At the r²SCAN + SOC level, Th2Zn17-type Y$_{2}$Fe$_{17}$ shows a magnetocrystalline anisotropy K of 0.17 MJ/m³, a MCA energy of 0.016 meV per magnetic atom, a magnetocrystalline anisotropy field μ₀H_A of 0.22 T, a magnetic hardness parameter of 0.24 and a theoretical maximum energy product of 295 kJ/m³. In experiments on Y2Fe17 (phase not stated), the magnetic anisotropy constant is -0.4 MJ/m³.
According to r²SCAN + SOC, VFe$_{2}$Al$_{5}$ in I4/mmm has an orbital moment μ$_{L}$ of Fe for spins parallel to the c axis of 0.054 Bohr magnetons and an orbital magnetic moment of iron with spins along the a axis of 0.057 Bohr magnetons.
According to r²SCAN + SOC, Ni$_{8}$Ru in I4/mmm has an orbital moment μ$_{L}$ of Ru for spins parallel to the c axis of 0.053 Bohr magnetons and an orbital magnetic moment of ruthenium with spins along the a axis of 0.056 Bohr magnetons.
At the r²SCAN level, the 119Sn Mössbauer spectrum of Sr8ZnSn2 in C2/m shows a Sn Mössbauer ΔE$_{Q}$ of 0.45 mm/s and a tin electric field gradient (V$_{zz}$) of 4.77 ×10²¹ V/m².
According to r²SCAN + SOC, Ba$_{2}$BiInSe$_{5}$ in Cmc2$_{1}$ has a thermopower S (undoped, T = 600 K) of -313 μV K⁻¹.
According to r²SCAN, B20 RuGe has a one-dimensional r.m.s. amplitude of vibration of ruthenium atoms at 298 K of 0.060 Å and a one-dimensional r.m.s. amplitude of vibration of germanium atoms at 298 K of 0.068 Å.
According to r²SCAN+rVV10, Ba8SbP4 in F-43m has a Ba–P nearest-neighbor distance of 3.16 Å and a Ba–Sb nearest-neighbor distance of 3.31 Å.
According to HSE06, Ti$_{3}$TeCl$_{7}$ in P3m1 has a calculated E$_{g}$ (1L) of 2.34 eV.